Calculated properties

Calculations on the band of the symmetric C-H stretch of CH3 bonded to O (one mode per cell) at the reacting site after the step Si-H* + Hf(MeCp)2Me(OMe) → Si-Hf(MeCp)2(OMe)* + CH4 on Si(100)-(2×1):H with one H bonded to each Si of every dimer (supercell cross-section 1.2 nm²) with r2SCAN+rVV10 (remark: not checked against measurements; the product may have lower forms) yield an absolute IR intensity A per cell (E-field perpendicular to the surface) of 11 km/mol.
Calculations on the surface dissociation step SiI₃N(CH₃)₂* + * → SiI₂N(CH₃)₂* + I* on Si/Ti-terminated Ti₅Si₃(0001) with RPBE//rev-vdW-DF2 (remark: not checked against measurements; the program warned about an electronic state) yield a surface reaction energy ΔE, each adsorbate in its own cell of -3.52 eV.
Calculations on the reaction MoCp2Cl2* → MoCp2Cl* + Cl* on Mo(110) precovered with 5.7 CH3 per nm² (cell cross-section 1.75 nm^2) with rev-vdW-DF2 yield a d(Mo–Cl) at the transition state for the bond being cleaved of 3.57 Å, a TS imaginary mode frequency with a frozen slab (absolute value) of 38 cm-1, a net Bader charge of the adsorbate at the transition state of -1.66 e and a ΔE_ZPE‡ for the forward reaction of 0.00 eV.
Calculations on Ga migration by the vacancy mechanism in Ti2AlC (P63/mmc) (on Al's site, paired with a vacancy of Al) with DFT (r2SCAN) yield a Q_Bader(Ga), lowest-energy state of -1.21 e, a μ(Ga) in the lowest-energy state of 0 μ_B, a defect-induced volume change upon relaxation, lowest-energy state of -1.0 Å3, a nearest gallium-titanium separation in the lowest-energy state of 2.85 Å and a nearest gallium-aluminum separation in the lowest-energy state of 3.05 Å.